First-principles data

## V2AlC in R3m, (11-20) surface, 7.2 Å film
DFT-HSE06 results
density of states within about 0.2 eV of the Fermi level: 0.324 states/eV per atom

## Cu2MoBr6 (copper molybdenum bromide) in R-3
DFT (LDA) results
density of states within about 0.2 eV of the Fermi level: 0.490 states/eV per atom
spin polarisation near the Fermi level: 99.47 %
largest spin moment on one atom: 1.648 μB

## Pd-Au-Sn compound PdAu3Sn6 in P21/c, (0 0 1) facet, d_slab = 19.2 Å
BEEF-vdW results
remark: doubtful
density of states within about 0.2 eV of the Fermi level: 0.398 states/eV per atom

## Co2Ga2Sn in P-3m1, (0001) surface, 4.9 Å film
DFT-r2SCAN results
density of states within about 0.2 eV of the Fermi level: 0.596 states/eV per atom